Calculated properties

With PET-OMat-S (machine-learned potential), we obtain for ZnCo$_{2}$W in P4/mmm, #123 a formation enthalpy of -0.03 eV atom⁻¹.
Calculations on Bi2AlS4Cl in C2/m (at 1.5 GPa) with HSE06 yield a calculated VBM–CBM gap of 2.60 eV.
With PBEsol, we obtain for CuTcF$_{6}$ in R-3, #148 (-1.5% biaxial strain parallel to (0001)) a total energy per atom referenced to zero strain of 1.217 meV atom⁻¹ and a mean in-plane stress σ$_{∥}$ (positive = tensile) of -0.662 GPa.
Calculations on PtNbSi in Imma, #74 with MACE-MPA-0 (machine-learned potential) yield a formation enthalpy of -0.59 eV atom⁻¹.
With PBEsol, we obtain for TiAg$_{2}$BeTe$_{4}$ in Ama2, #40 a conduction-band effective mass of 0.64 m_0.
Calculations on ZrBi$_{3}$AgNa$_{2}$S$_{8}$ in C2/m, #12 with r²SCAN yield a formation enthalpy of -0.91 eV atom⁻¹.
Calculations on TaLaBa$_{2}$O$_{6}$ in R-3, #148 with BEEF-vdW yield an average volume per atom of 16.6 Å^3/atom.
Calculations on Mg2PbSnSe4 in Pmm2 with PBEsol yield a min. optical phonon freq. at Γ (imag. as negative) of 25.68 1/cm.